Within PBE+D3(BJ), Bi2InSbTe6 (R3m) (-1.2% isotropic strain within the (0001) plane) is found to have a strain normal to the (0001) plane of 1.370 %.